Calculated properties

We ran r2SCAN+rVV10 on an orthorhombic (Pca2_1) ZrO2(001) ferroelectric capacitor with W(110) electrodes at zero bias (4 cation planes thick, bcc W strained to fit the film, abrupt single-domain model, polarization counted from cubic fluorite, planes counted from the interface that the polarization points away from) (remark: not checked against measurements) and found that its mean Bader charge per cation in cation plane 1 is 2.47 e, its mean Bader charge per cation in cation plane 2 is 2.68 e, its mean Bader charge per cation in cation plane 3 is 2.67 e and its mean Bader charge per cation in cation plane 4 is 2.28 e.
We ran r2SCAN+rVV10 on a shorted thin-film capacitor of wurtzite-structured Al0.67Sc0.33N(0001) with Co-terminated CoAl(001) as top and bottom electrodes (8 cation planes thick, ordered alloy with zigzag chains of the rarer cation, CsCl-type CoAl strained to fit the film, abrupt single-domain model, planes counted from the interface that the polarization points away from) (remark: not checked against measurements) and found that its mean Bader charge per cation in cation plane 1 is 2.21 e, its mean Bader charge per cation in cation plane 2 is 2.23 e, its mean Bader charge per cation in cation plane 3 is 2.23 e, its mean Bader charge per cation in cation plane 4 is 2.23 e, its mean Bader charge per cation in cation plane 5 is 2.23 e and its mean Bader charge per cation in cation plane 6 is 2.23 e.
We ran r2SCAN+rVV10 on a shorted capacitor of polar (Pca21) Hf0.5Zr0.5O2 (111) between Ru(0001) electrodes (6 cation planes thick, ordered alloy, hcp Ru strained to fit the film, abrupt single-domain model, polarization counted from cubic fluorite, polarized from bottom to top, with one O vacancy just under cation plane 2 from the bottom (by its place in the cubic fluorite), on a site that is threefold in the bulk, one per 45 Å², neutral cell, planes counted from the interface that the polarization points away from) (remark: not checked against measurements; the defect is spread over several sites) and found that its mean Bader charge per cation in cation plane 1 is 2.51 e, its mean Bader charge per cation in cation plane 2 is 2.66 e, its mean Bader charge per cation in cation plane 3 is 2.67 e, its mean Bader charge per cation in cation plane 4 is 2.67 e, its mean Bader charge per cation in cation plane 5 is 2.67 e and its mean Bader charge per cation in cation plane 6 is 2.52 e.
We ran r2SCAN+rVV10 on a shorted capacitor of wurtzite Al0.67Sc0.33N (0001) between SrO-ended SrNbO3(001) electrodes (8 cation planes thick, ordered alloy with zigzag chains of the rarer cation, cubic perovskite SrNbO3 strained to fit the film, abrupt single-domain model, planes counted from the interface that the polarization points away from) (remark: not checked against measurements; an electrode reconstructed) and found that its mean Bader charge per cation in cation plane 1 is 2.20 e, its mean Bader charge per cation in cation plane 2 is 2.23 e, its mean Bader charge per cation in cation plane 3 is 2.23 e, its mean Bader charge per cation in cation plane 4 is 2.23 e, its mean Bader charge per cation in cation plane 5 is 2.22 e and its mean Bader charge per cation in cation plane 6 is 2.22 e.
We ran r2SCAN+rVV10 on an orthorhombic (Pca2_1) Hf0.5Zr0.5O2(001) ferroelectric capacitor with W(110) electrodes at zero bias (8 cation planes thick, ordered alloy, bcc W strained to fit the film, abrupt single-domain model, polarization counted from cubic fluorite, with 1/2 O added and 1/2 H added for each outermost cation at its top interface, polarized away from the top interface, planes counted from the interface that the polarization points away from) (remark: not checked against measurements) and found that its mean Bader charge per cation in cation plane 1 is 2.62 e, its mean Bader charge per cation in cation plane 2 is 2.67 e, its mean Bader charge per cation in cation plane 3 is 2.67 e, its mean Bader charge per cation in cation plane 4 is 2.67 e, its mean Bader charge per cation in cation plane 5 is 2.67 e and its mean Bader charge per cation in cation plane 6 is 2.67 e.
When a shorted capacitor of wurtzite GaN (0001) between Ti-ended TiN(111) electrodes (8 cation planes thick, rock-salt TiN strained to fit the film, abrupt single-domain model, planes counted from the interface that the polarization points away from) is calculated with r2SCAN+rVV10 (remark: not checked against measurements; the electrode is strained by up to 6.6%), the mean Bader charge per cation in cation plane 1 is 1.59 e, the mean Bader charge per cation in cation plane 2 is 1.61 e, the mean Bader charge per cation in cation plane 3 is 1.62 e, the mean Bader charge per cation in cation plane 4 is 1.62 e, the mean Bader charge per cation in cation plane 5 is 1.62 e and the mean Bader charge per cation in cation plane 6 is 1.62 e.
When a (001)-oriented SrRuO3/P4mm-PbTiO3/SrRuO3 heterostructure with SrO-terminated electrodes under short-circuit boundary conditions (17 cation planes thick, ending in TiO2, cubic perovskite SrRuO3 strained to fit the film, abrupt single-domain model, with Al in place of all the outermost cations at its top interface, polarized toward the top interface, reached by spontaneous reversal from the opposite polarity, planes counted from the interface that the polarization points away from) is calculated with r2SCAN+rVV10 (remark: not checked against measurements), the mean Bader charge per cation in cation plane 1 is 2.29 e, the mean Bader charge per cation in cation plane 2 is 1.43 e, the mean Bader charge per cation in cation plane 3 is 2.30 e, the mean Bader charge per cation in cation plane 4 is 1.43 e, the mean Bader charge per cation in cation plane 5 is 2.30 e and the mean Bader charge per cation in cation plane 6 is 1.43 e.
We ran r2SCAN+rVV10 on a short-circuited TaN(111)/ZrO2(001)/TaN(111) capacitor with a polar Pca2_1 film and N-terminated electrodes (8 cation planes thick, rock-salt TaN strained to fit the film, abrupt single-domain model, polarization counted from cubic fluorite, polarity named as it started, planes counted from the interface that the polarization points away from) (remark: not checked against measurements; the film didn't stay uniform, so its phase and any polarization are only the starting ones; an electrode reconstructed) and found that its mean Bader charge per cation in cation plane 1 is 2.64 e, its mean Bader charge per cation in cation plane 2 is 2.67 e, its mean Bader charge per cation in cation plane 3 is 2.68 e, its mean Bader charge per cation in cation plane 4 is 2.68 e, its mean Bader charge per cation in cation plane 5 is 2.68 e and its mean Bader charge per cation in cation plane 6 is 2.68 e.
We ran r2SCAN+rVV10 on a shorted thin-film capacitor of wurtzite-structured Al0.67Sc0.33N(0001) with Al-terminated RhAl(001) as top and bottom electrodes (8 cation planes thick, ordered alloy with zigzag chains of the rarer cation, CsCl-type RhAl strained to fit the film, abrupt single-domain model, planes counted from the interface that the polarization points away from) (remark: not checked against measurements; the electrode is strained by up to 5.3%) and found that its mean Bader charge per cation in cation plane 1 is 2.20 e, its mean Bader charge per cation in cation plane 2 is 2.22 e, its mean Bader charge per cation in cation plane 3 is 2.22 e, its mean Bader charge per cation in cation plane 4 is 2.22 e, its mean Bader charge per cation in cation plane 5 is 2.22 e and its mean Bader charge per cation in cation plane 6 is 2.22 e.
When a shorted capacitor of tetragonal (P4mm) BaTiO3 (001) between Ru-ended RuAl(001) electrodes (17 cation planes thick, ending in TiO2, CsCl-type RuAl strained to fit the film, abrupt single-domain model, planes counted from the interface that the polarization points away from) is calculated with r2SCAN+rVV10 (remark: not checked against measurements; the electrode is strained by up to 5.9%), the mean Bader charge per cation in cation plane 1 is 2.12 e, the mean Bader charge per cation in cation plane 2 is 1.57 e, the mean Bader charge per cation in cation plane 3 is 2.30 e, the mean Bader charge per cation in cation plane 4 is 1.56 e, the mean Bader charge per cation in cation plane 5 is 2.30 e and the mean Bader charge per cation in cation plane 6 is 1.56 e.
We ran r2SCAN+rVV10 on a shorted thin-film capacitor of wurtzite-structured Al0.75Sc0.25N(0001) with Ta-terminated TaN(111) as top and bottom electrodes (8 cation layers thick, ordered alloy with zigzag minority-cation chains, rocksalt TaN strained to match the film, abrupt interfaces, single domain, layers numbered from the interface the polarization points away from) (remark: not checked against measurements; an electrode reconstructed) and found that its mean Bader charge per cation in cation plane 1 is 2.24 e, its mean Bader charge per cation in cation plane 2 is 2.26 e, its mean Bader charge per cation in cation plane 3 is 2.26 e, its mean Bader charge per cation in cation plane 4 is 2.26 e, its mean Bader charge per cation in cation plane 5 is 2.26 e and its mean Bader charge per cation in cation plane 6 is 2.26 e.
We ran r2SCAN+rVV10 on an orthorhombic (Pca2_1) Hf0.5Zr0.5O2(001) ferroelectric capacitor with Pt(110) electrodes at zero bias (8 cation monolayers, chemically ordered, fcc Pt epitaxially strained to the ferroelectric, atomically sharp interfaces, monodomain, P referenced to the Fm-3m fluorite phase, layers counted along P) (remark: not checked against measurements; the electrode is strained by up to 5.7%; an electrode reconstructed) and found that its mean Bader charge per cation in cation plane 1 is 2.61 e, its mean Bader charge per cation in cation plane 2 is 2.67 e, its mean Bader charge per cation in cation plane 3 is 2.67 e, its mean Bader charge per cation in cation plane 4 is 2.67 e, its mean Bader charge per cation in cation plane 5 is 2.67 e and its mean Bader charge per cation in cation plane 6 is 2.67 e.